When P4/mcc NbTe4 (110) on I-42m Cu2CdSnTe4 (101) is calculated with r2SCAN+rVV10 (remark: this method failed a lab check: work of separation), the work of separation is 0.39 J/m2. We ran r2SCAN on the Be3Co/HfO2 interface (remark: a learned potential made the glass; this method failed a lab check: effective work function on HfO₂) and found that its effective work function is 3.569 eV. We ran r2SCAN+rVV10 on I4_1/amd HfSiO4 (101) on ML MoS2 (remark: an idealized interface; this method failed its lab check) and found that its relaxed-ion inverse interface capacitance is 5.2 m²/F and its relaxed-ion equivalent oxide thickness change ΔEOT is 1.8 Å. We ran r2SCAN+rVV10 on monolayer MoS2 on Co(10-10) and found that its energy per unit area to separate the interface into unrelaxed slabs is 1.384 J/m2, its interfacial spacing is 1.944 Å, its work function Φ of the contact is 4.817 eV and its shift of the vacuum level caused by the 2D overlayer is 0.057 eV. When Cmcm YSi (010) on C2/c Bi2Se3O10 (110) is calculated with r2SCAN+rVV10 (remark: this method failed a lab check: work of separation), the work of separation is 2.18 J/m2. When C54-TiSi2(010)//Si(001) interface, Y on Ti site (0.67×10¹⁴ cm⁻²) is calculated with r2SCAN (remark: the contact is strongly strained; an idealized interface; this method failed its lab check), the dopant segregation energy, C54 TiSi2 bulk to interface is -1.65 eV. When P6_3/mmc TaS2 (0001) on R-3 MgPSe3 (0001) is calculated with r2SCAN+rVV10, the minimum distance across the interface d_min is 3.46 Å and the interface dipole Δ is 0.17 eV. We ran r2SCAN+rVV10 on P-4m2 InGaAs2(001) [zincblende (100)] on Fd-3m Si(100) and found that its minimum distance across the interface d_min is 2.41 Å and its interface dipole Δ is -0.84 eV. We ran r2SCAN with HSE06 band edges on Zr3Ga2 on Si (110) (remark: this method failed its lab check) and found that its electron barrier height is 0.33 eV and its hole barrier height is 0.79 eV. We ran r2SCAN on the Ca3Y/ZrO2 interface (remark: a learned potential made the glass; this method failed a lab check: effective work function on HfO₂) and found that its effective work function is 3.568 eV. We ran r2SCAN with HSE06 band edges on Ru3Co on amorphous ZrO2 (remark: a learned potential made the glass; doubtful) and found that its hole barrier height is 3.43 eV. We ran r2SCAN with HSE06 band edges on TiS on 3C-SiC (100) (remark: this method failed its lab check) and found that its electron barrier height is 0.07 eV and its hole barrier height is 2.15 eV. We ran HSE06 on interstitial O at the NiSi(001)/Si(001) interface (1.12×10¹⁴ cm⁻²) (remark: another sort of site lies lower; the contact is strongly strained; an idealized interface; the same calculation in r2SCAN failed its lab check) and found that its segregation energy from bulk Si is -0.92 eV, its interface segregation energy with respect to a bulk-like site in NiSi is -3.09 eV and its transfer energy from bulk Si to bulk NiSi is 2.17 eV. We ran r2SCAN+rVV10 with HSE06 band edges on Fm-3m NiSi2 (110) deposited on I-42d ZnSiAs2 (110) (remark: this method failed a lab check: a barrier's change between two metals on one substrate) and found that its electron barrier height is 0.98 eV and its hole barrier height is 0.71 eV. We ran r2SCAN on Er on CdTe (110) and found that its areal energy density of the interface is -2.09 J/m2. We ran r2SCAN+rVV10 with HSE06 band edges on Pnnm RuAs2 (010) deposited on R-3m KTbS2 (0001) (remark: 4f levels left out) and found that its hole barrier from RuAs2 into KTbS2 is -0.66 eV and its electron barrier from KTbS2 into RuAs2 is -2.80 eV. When a Sn (100) coating on SnO (001) is calculated with r2SCAN+rVV10 (remark: this method failed a lab check: a work of adhesion's change between two substrates), the work of separation is 0.37 J/m2, the effective work of adhesion min(W_sep, 2γ_metal) is 0.37 J/m2 and the wetting angle θ is 113 °. We ran r2SCAN with HSE06 band edges on ScP on 3C-SiC (100) (remark: this method failed its lab check) and found that its electron barrier height is 0.55 eV and its hole barrier height is 1.67 eV. We ran r2SCAN+rVV10 with dielectric-dependent hybrid r2SCAN band edges on F-43m GaSb (110) deposited on I-42d AgGaTe2 (110) (remark: not checked against measurements) and found that its hole barrier from GaSb into AgGaTe2 is 0.54 eV and its electron barrier from AgGaTe2 into GaSb is -0.04 eV. We ran r2SCAN+rVV10 on I4/mmm ZrAl3(001) on Fm-3m Cu(100) and found that its work of separation is 3.31 J/m2, its minimum distance across the interface d_min is 2.41 Å and its contact potential difference Φ(ZrAl3) − Φ(Cu) is -0.37 eV. We ran r2SCAN+rVV10 on P21/c ZrO2(11-1) on Im-3m Nb(100) (remark: this method missed its lab check) and found that its film-normal component of the film material's bulk static dielectric tensor is 19.4 and its bulk ε_∞,zz of the film material (z along the film normal) is 4.82. We ran HSE06 with r2SCAN's spin-orbit shift on monolayer MoSSe stacked on monolayer ZrS2 and found that its calculated energy gap of ZrS2 is 1.981 eV and its calculated energy gap of MoSSe is 1.938 eV. We ran HSE06+SOC on an AlGaN (Al content 6.25%)/In0.125Al0.5Ga0.375N heterostructure (substrate: GaN(0001)) and found that its electron barrier from Al0.0625Ga0.9375N into In0.125Al0.5Ga0.375N is 0.093 eV, its calculated energy gap of Al0.0625Ga0.9375N is 3.346 eV and its calculated energy gap of In0.125Al0.5Ga0.375N is 3.509 eV. When B in place of Si at the interface of Mo(110) on 4H-SiC(0001) (1.22×10¹⁴ per cm²) is calculated with r2SCAN (remark: a lone dopant may differ; an idealized interface; this method failed its lab check on Si and Ge), the electron Schottky barrier height shift, doped minus undoped is -0.12 eV. We ran r2SCAN with hybrid band edges on the GaN/Al0.7Si0.3O0.37N0.86 interface (remark: a learned potential made the glass; this method failed a lab check: barrier for electrons) and found that its electron barrier from GaN into Al0.7Si0.3O0.37N0.86 is 1.612 eV. We ran r2SCAN on NbPt2 on ZnS (001) and found that its areal energy density of the interface is 1.34 J/m2. Experimentally, the interface of GaAs with Al2O3 has a valence band offset of 3.67 eV (GaAs's edge is the higher, film, HR-XPS core-level). We ran r2SCAN with dielectric-dependent hybrid r2SCAN band edges on the GaAs (100)/Al2O3 interface (remark: a learned potential made the glass; this method failed its lab check) and found that its hole barrier from GaAs into Al2O3 is 3.76 eV and its internal photoemission barrier is 3.60 eV. We ran r2SCAN with HSE06's opening on a-SiO2/largely crystalline HfO2 with a mixed GaO_x–EuO_x layer (75% Ga, 25% Eu) (remark: a learned potential made the glass; 4f levels left out) and found that its calculated VBM-to-CBM gap of the slab is 4.835 eV. We ran HSE06 with r2SCAN's spin-orbit shift on PdSe2 on PtSe2 and found that its calculated energy gap of PtSe2 is 1.741 eV and its calculated energy gap of PdSe2 is 2.252 eV. We ran r2SCAN+rVV10 on R-3m B (01-12) on Pmc2_1 ScAlN2 (010) [wurtzite (10-10)] and found that its work of separation is 3.07 J/m2, its minimum distance across the interface d_min is 1.50 Å and its interface dipole Δ is 2.69 eV. We ran r2SCAN on La2Sb on GaSb (100) and found that its areal energy density of the interface is -0.91 J/m2. We ran a dielectric-dependent hybrid+SOC on a LaSc0.75Lu0.25O3/SrZrO3 heterostructure (substrate: SrZrO3(001)) and found that its hole barrier from LaSc0.75Lu0.25O3 into SrZrO3 is 0.746 eV, its calculated energy gap of LaSc0.75Lu0.25O3 is 6.015 eV and its calculated energy gap of SrZrO3 is 5.925 eV.